DFT results

## Ag2CuAuPd2Sn2 (Pm), 2 + 2 superlattice
PBEsol results
mean distance from Cu to its 12 nearest neighbours: 2.833 Å
mean distance from Au to its 12 nearest neighbours: 2.899 Å

## monoclinic Ag4CoCuSn2 (Pm), 2 + 2 superlattice
PBEsol results
mean distance from Cu to its 12 nearest neighbours: 2.865 Å
mean distance from Co to its 12 nearest neighbours: 2.821 Å